Computed values

We ran LDA on YFe₂GeP (space group I4mm) and found that its V/N is 14 Å³/atom.
When the (100) facet of Mn₂FeCo (space group I4/mmm) (3.4 Å thick film) is calculated with HSE, the electronic density of states near the Fermi level (within about 0.2 eV) is 0.232 states/eV per atom, the spin polarization near the Fermi level is 4.23 % and the largest on-site spin moment is 4.035 Bohr magnetons.
We ran r²SCAN on the (100) facet of LaAgO (space group P4/nmm) (12.0 Å thick film) (remark: doubtful: the gap is so narrow that the bands may be crossed or inverted) and found that its computed band gap is 0.1 eV.
We ran BLYP on Mg3Pt12Bi (space group P4/mmm) and found that its electronic density of states near the Fermi level (within about 0.4 eV) is 0.676 states/eV per atom.
When the (100) facet of VW₃N₄ (space group Imm2) (7.1 Å thick film) is calculated with HSE, the work function Φ is 4.8 eV.
When Sr substituting for Y (next to 2 Al, 10 Y and 1 Zn) in Y8ZnAl2 (space group P-1) (1 in 24) is calculated with r²SCAN+SOC, the electronic density of states near the Fermi level (within about 0.4 eV) is 0.960 states/eV per atom.
We ran GGA-PBEsol on the (100) facet of Zr₃CoGe₂ (space group Pnma) (16.0 Å thick film) and found that its surface formation energy is 1.8 J/m².
When a Fe-for-Pt substitution (Fe_Pt) in IrPtCuAl (space group F4̄3m) (1/8 substitution) is calculated with PBEsol+DMFT, the largest long-lived d-shell local moment in the paramagnetic state is 2.633 Bohr magnetons and the largest equal-time local magnetic moment of any d shell is 2.815 Bohr magnetons.
We ran r²SCAN+rVV10 on a Cu-for-Ni substitution (Cu_Ni) (site 3 of 3) in CoPdNi₆ (space group Cmmm) (1/24 substitution) and found that its electronic density of states near the Fermi level (within about 0.4 eV) is 1.029 states/eV per atom, its spin polarization near the Fermi level is -72.46 %, its net spin magnetization integrated over the cell is 25.95 Bohr magnetons and its largest on-site spin moment is 2.014 Bohr magnetons.
When the (001) facet of Ti₃Zn₂O (space group P4₁32) (10.1 Å thick film) is calculated with r²SCAN, the work function Φ is 3.7 eV.
We ran r²SCAN+D3(BJ)+SOC on a neutral Sc-on-Au antisite in Sc4AuZnGa2 (space group R-3m) (32-atom cell) and found that its electronic density of states near the Fermi level (within about 0.4 eV) is 0.776 states/eV per atom.
When NiAg₂Al₅ (space group R3m) is calculated with GGA-PBEsol (remark: without LO-TO splitting), the ω_max(Γ) is 353 cm-1.
We ran PBEsol+DMFT on Bi substituting for Ni in LaNiO3 (space group R-3c) (1 in 8) and found that its largest long-lived d-shell local moment in the paramagnetic state is 0.827 Bohr magnetons and its largest equal-time local magnetic moment of any d shell is 1.459 Bohr magnetons.
When the (001) facet of Sc₈Ta (space group I4/mmm) (4.5 Å thick film) is calculated with HSE, the computed band gap is 0.0 eV.
When a Pb-for-Al substitution (Pb_Al) in Hf₃AlN (space group Cmcm) (1/6 substitution) is calculated with HSE, the electronic density of states near the Fermi level (within about 0.4 eV) is 0.365 states/eV per atom.
We ran GGA-PBEsol on Y₂VRh₃ (space group R3̄m) and found that its formation energy from the elements is -0.7 eV per atom.